Calculated properties

WC run on Ba6ZrO8 (space group Fm-3m) finished: formation energy = -2.96 eV atom⁻¹